MS-B86bl predicts that the Mn-Co compound Mn<sub>5</sub>Co (space group P-62m, No. 189) has a formation energy from the elements of 0.20 eV per atom.
GAM predicts that Mo<sub>2</sub>WS<sub>2</sub>Se<sub>2</sub>Te<sub>2</sub> (space group P3m1, No. 156) (P3m1 atomic arrangement with 8% mixed pairs) (remark: doubtful: it includes the strain energy of another functional's geometry) has a formation energy from the elements of -0.16 eV per atom.